Calculated properties

Task: estimate the rev-vdW-DF2//r²SCAN+rVV10 result for the reaction O-H* + O-Ti(OH)3* → (O)2Ti(OH)2* + H2O (condensation; following O-H* + TiCl4 → O-TiCl3* + HCl and then O-TiCl3* + H2O → O-TiCl2(OH)* + HCl and then O-TiCl2(OH)* + H2O → O-TiCl(OH)2* + HCl and then O-TiCl(OH)2* + H2O → O-Ti(OH)3* + HCl; the grafted Ti is bonded to two O of the surface) on hydroxylated anatase TiO2(001) with 4.7 terminal OH/nm² (1.28 nm² cell) (remark: not checked against measurements).
Answer: forward activation energy 0.37 eV and reverse barrier height with respect to the products in their adsorbed state 0.08 eV

Q: What does HSE06-D3(BJ)//r²SCAN+rVV10 with a ωB97M-V cluster correction give for the etch step (*Si)GeF3 + HF(g) + H2O(g) → *SiH + GeF4(g) + H2O(g) (HF breaking the last Ge-Si back bond, with H2O as the proton's relay; once the site has reacted with 2 HF) on H-terminated Si0.5Ge0.5(100)-(2×1) with one H per dimer atom (at the Ge that starts bonded to F at 1.73, F at 1.75, F at 1.75 and Si at 2.39 Å, whose 2.39 Å bond breaks, 1.22 nm² cell) (remark: r2SCAN+rVV10 missed its lab check on barriers; a lower path may exist; one random arrangement of the alloy)?
A: The E_a (from the adsorbed state) is 2.70 eV and the TS energy relative to isolated reactants is 1.82 eV.

Q: What does RPBE//r²SCAN+rVV10 give for the etch step (*N)2SiF2 + HF(g) + H2O(g) → (*N)SiF3 + *NH + H2O(g) (HF breaking the Si-N back bond, with H2O as the proton's relay; once the site has reacted with 1 HF) on amorphous Si3N4 with 4.3 NH2 and 4.3 NH per nm² (at the Si that starts bonded to F at 1.59, F at 1.61, N at 1.73 and N at 1.75 Å, whose 1.73 Å bond breaks, 1.16 nm² cell) (remark: r2SCAN+rVV10 missed its lab check on barriers; a proton is already shared or passed in the adsorbed state; its edge-sharing tetrahedra may be unusually reactive; one patch of a glass that a learned potential made; one site of one small amorphous model; the surface is metastable, as it has a lower form)?
A: The E_a (from the adsorbed state) is 1.58 eV.

Task: estimate the RPBE//r²SCAN+rVV10 result for the reaction O-H* + SiMe(OMe)3 → O-SiMe(OMe)2* + MeOH (first ligand exchange) on hydroxylated α-Al2O3 (0001) with a bridging OH density of 15.3 nm⁻² (1.37 nm² cell) (remark: r2SCAN+rVV10 missed its lab check on barriers; the saddle may be that of another motion).
Answer: activation barrier, largest rise from a minimum to a saddle 1.59 eV, TS energy relative to isolated reactants 1.74 eV, E_b,rev (largest rise from a minimum to a transition state) 1.27 eV and overall barrier for reaction and desorption, taken as the largest uphill energy difference from any earlier to any later state 1.74 eV

Task: estimate the RPBE//r²SCAN+rVV10 result for the etch step *ZnBr + HBr(g) → *ZnBr-Br + H (on 1 S), where Br is shared with Zn (HBr splitting its H-Br bond; once the site has reacted with 1 HBr) on bare zinc-blende ZnS(110) (1.22 nm² cell) (remark: not checked against measurements; a higher saddle may lie on the way; the saddle covers only a later part of the step).
Answer: activation energy from the initial state 0.35 eV and transition state energy with respect to the separated reactants -0.02 eV

Task: estimate the r²SCAN+rVV10 result for the reaction O-SnCl3* + H2O → O-SnCl2(OH)* + HCl (co-reactant's ligand exchange; following O-H* + SnCl4 → O-SnCl3* + HCl; the grafted Sn is bonded to one O and two OH of the surface) on hydroxylated (010) surface of β-Ga2O3 with terminal and bridging OH densities of 5.8 and 5.8 nm⁻², respectively (1.37 nm² cell) (remark: this method missed its lab check on barriers; a higher saddle may lie on the way; the barrier may be largely the molecule's release from another site; the products lie above the transition state; the saddle covers only part of the step).
Answer: E_a from the adsorbed state 1.15 eV, E_TS relative to separated reactants 0.22 eV and energetic span of the reaction path, desorption included (largest rise from any state to a later one) 1.48 eV

Q: What does HSE06-D3(BJ)//r²SCAN+rVV10 give for the reaction AsH2C(CH3)3(g) → AsHC(CH3)3* + H* (dissociative adsorption; AsHC(CH3)3 goes to the Ga atom and H to the Sb atom) at two bonded surface atoms (bare Ga and bare Sb) on bare GaSb(110) (1.58 nm² cell) (remark: r2SCAN+rVV10 missed its lab check on barriers)?
A: The E_a from the adsorbed state is 1.35 eV, the E_TS relative to separated reactants is 0.09 eV and the barrier for the reverse reaction is 1.02 eV.

Task: estimate the RPBE//r²SCAN+rVV10 result for the reaction Ti(NMe2)4 → Ti(NMe2)3* + NMe2* (dissociative adsorption) on bare InAs(110) facet (1.57 nm² cell) (remark: r2SCAN+rVV10 missed its lab check on barriers; a higher saddle may lie on the way; the saddle covers only a later part of the step).
Answer: E_a from the adsorbed state 0.75 eV, E_TS relative to separated reactants 1.34 eV and maximum uphill energy along the reaction pathway, from any state to any later one 1.34 eV